Calculated properties

According to r2SCAN+rVV10, a surface N atom (bonded to 2 Si, and to C of the adsorbate; 0.4 Å below the adsorbate-free surface's top heavy atom) beside intact adsorbed CO2 on bare (0001) β-Si3N4 (coverage = 0.67/nm2) (remark: the surface is metastable, as it has a lower form) has a length of the shortest nitrogen–silicon bond of 1.73 Å, a longest N–Si bond of 1.76 Å and a distance from surface N to the bonded C atom of the adsorbate of 1.33 Å.